Computed values

PW91 gives CdPbSeTe (Pmm2) an electron band mass of 0.28 mₑ.